Computed values

According to MS1, the (001) facet of LaAl₃O₆ (space group C2/c) (10.9 Å film) (remark: doubtful: it includes the strain energy of another functional's geometry) has a surface energy per unit area of 1.55 J m-2.
At the AM05 level, the (101̄0) facet of SrLa₂Cu₆ (space group P6/mmm) (12.8 Å film) (remark: doubtful: it includes the strain energy of another functional's geometry) shows a surface energy per unit area of 1.39 J m-2.
According to DFT-PBEsol, the (11-20) surface of beta-SrCN2 (space group R-3m) (5.9 Å film) has a surface energy per unit area of 0.64 J m-2.
At the DFT-PBEsol level, the (110) facet of ScNi (space group Pm3̄m) (8.8 Å film) shows a surface energy per unit area of 1.43 J m-2.
At the SCAN+rVV10 level, the (001) facet of NiAu₂CuSn₂ (space group Immm) (12.7 Å film) (remark: doubtful: it includes the strain energy of another functional's geometry) shows a surface energy per unit area of 1.05 J m-2.
At the DFT (r2SCAN) level, the (112̄0) facet of SrRuAlO₆ (space group P312) (10.0 Å film) (remark: doubtful) shows a surface energy per unit area of 0.64 J m-2.
According to HISS, the (100) facet of FePd₃Cu (space group Cmcm) (3.9 Å film) (remark: doubtful: it includes the strain energy of another functional's geometry) has a surface energy per unit area of 1.49 J m-2.
According to hybrid DFT (HSE06), the (100) facet of PtGeS (space group Pca2₁) (5.9 Å film) (remark: doubtful: it includes the strain energy of another functional's geometry) has a surface energy per unit area of 0.59 J m-2.
At the DFT-PBEsol level, the (10-10) surface of NbNi2 (space group P63/mmc) (8.2 Å film) shows a surface energy per unit area of 2.65 J m-2.
According to PET-OMAD-S (machine-learned potential), the (100) facet of Mg₅La₆Ag (space group Cmmm) (8.2 Å film) has a surface energy per unit area of 0.65 J m-2.
According to PBEsol+SOC, the (110) facet of Y₂CoAl (space group P4/mmm) (4.8 Å film) (remark: doubtful: it includes the strain energy of another functional's geometry) has a surface energy per unit area of 1.25 J m-2.
At the DFT (r2SCAN) level, the (001) facet of NbNiAs (space group Pnma) (7.2 Å film) shows a surface energy per unit area of 1.84 J m-2.
At the PET-OMAD-S (machine-learned potential) level, the (101) surface of WGe2 (space group I4/mmm) (12.3 Å film) shows a surface energy per unit area of 1.73 J m-2.
At the DFT-PBEsol level, the (100) facet of LaOsGe₃ (space group I4mm) (4.4 Å film) shows a surface energy per unit area of 1.31 J m-2.
According to DFT (r2SCAN), the (101) facet of MgZr₄Cu (space group P4/mmm) (12.1 Å film) has a surface energy per unit area of 1.82 J m-2.
At the PET-MAD-S 1.6 (machine-learned potential) level, the (110) facet of Cd₂HgSSe₂ (space group Cmc2₁) (12.8 Å film) shows a surface energy per unit area of 0.27 J m-2.
At the DFT-PBEsol level, the (110) facet of SrCd₂ (space group Imma) (8.5 Å film) shows a surface energy per unit area of 0.77 J m-2.
At the PET-MAD-S 1.6 (machine-learned potential) level, the (0001) facet of Sr₂PtSn₆ (space group P3̄m1) (18.0 Å film) (remark: doubtful: the cells may differ in a second way, such as a distortion that only some of them made, so their differences needn't come from the stated change) shows a surface energy per unit area of 0.60 J m-2.
At the optB88-vdW level, the (010) surface of SrScCuTe3 (space group P21/m) (8.4 Å film) (remark: doubtful: it includes the strain energy of another functional's geometry) shows a surface energy per unit area of 0.67 J m-2.
At the DFT (LDA) level, the (001) facet of orthorhombic CsAgCl₂ (11.1 Å film) (remark: doubtful: it includes the strain energy of another functional's geometry) shows a surface energy per unit area of 0.24 J m-2.
At the hybrid DFT (HSE06) level, the (100) facet of Pd₈Au (space group I4/mmm) (16.5 Å film) (remark: doubtful: it includes the strain energy of another functional's geometry) shows a surface energy per unit area of 1.55 J m-2.
At the hybrid DFT (HSE06) level, the (100) facet of Cu₅GaAl₂ (space group I4/mmm) (10.5 Å film) (remark: doubtful: it includes the strain energy of another functional's geometry) shows a surface energy per unit area of 1.08 J m-2.
According to MACE-MPA-0 (machine-learned potential), the (001) facet of Mn₅Co₆Si (space group Immm) (17.8 Å film) has a surface energy per unit area of 2.04 J m-2.
According to HSE03+SOC, the (010) facet of Ag₃SeF₂ (space group Immm) (10.3 Å film) (remark: doubtful: it includes the strain energy of another functional's geometry) has a surface energy per unit area of 0.18 J m-2.